Calculated properties

crystal  method  remark  result
Mo(CH$_3$C(CH$_2$)(CH$_3$)N)* → Mo* + CH$_3$C(CH$_2$)(CH$_3$)N* on Mo(110)  harmonic transition-state theory on r²SCAN+rVV10//rev-vdW-DF2  the same calculation in rev-vdW-DF2 missed its lab check on barriers; an earlier saddle may be higher  log10 of the rate constant of the forward reaction in s⁻¹ at 200 °C 8.8; log10 of the rate constant of the forward reaction in s⁻¹ at 300 °C 9.5; log10 of the rate constant of the forward reaction in s⁻¹ at 400 °C 10.0; log10(k$_{rev}$/s⁻¹) at 300 °C, per site at unit coverages 8.1
decomposition step of surface-bound cyclic C(CHCH$_3$)CHCHCHCH to cyclic C(CHCH$_2$)CHCHCHCH plus adsorbed H on Ru(10$\bar{1}$1)  harmonic transition-state theory on r²SCAN+rVV10//rev-vdW-DF2  the same calculation in rev-vdW-DF2 missed its lab check on barriers  log10 of the rate constant of the forward reaction in s⁻¹ at 200 °C 10.8; log10 of the rate constant of the forward reaction in s⁻¹ at 300 °C 11.2; log10 of the rate constant of the forward reaction in s⁻¹ at 400 °C 11.5; log10(k$_{rev}$/s⁻¹) at 300 °C, per site at unit coverages 6.0; log10 of the reactive sticking coefficient at 300 °C 0.0
surface reaction CH$_3$C(CH$_2$)(CH$_3$)NH$_2$_ads → CH$_3$C(CH)(CH$_3$)NH$_2$_ads + H_ads on single-crystal Rh(111)  harmonic transition-state theory on RPBE//rev-vdW-DF2  -  log10 of the rate constant of the forward reaction in s⁻¹ at 200 °C 8.9; log10 of the rate constant of the forward reaction in s⁻¹ at 300 °C 9.6; log10 of the rate constant of the forward reaction in s⁻¹ at 400 °C 10.1; log10(k$_{rev}$/s⁻¹) at 300 °C, per site at unit coverages 7.5